Calculated properties

At the PET-MAD-S 1.6 (machine-learned potential) level, MoTaSi2 in R-3m shows a lowest Γ-point phonon frequency excluding acoustic modes (imaginary reported as negative) of 70.83 cm-1.

At the PET-OMat-S (machine-learned potential) level, Ni₄HfZrSi₄ in Cmmm (uniaxial [010] strain of +0.5%) shows a volume of 13.7 A^3/atom.